Simulation summary

an interstitial O2 molecule in amorphous InGaZnO4 of low density (4.75 g/cm³), at a site beside a void where it rests at charge 0 as a triplet O2 molecule, with O bonded to no metal, and O bonded to no metal / r2SCAN meta-GGA (remark: a learned potential made the glass; not checked against measurements, and a related check on crystals missed; one site in one model) / (0/2-) transition level below the conduction band: 0.34 eV / (0/-) acceptor level below the conduction band: 0.62 eV / (-/2-) double acceptor level below the conduction band: 0.07 eV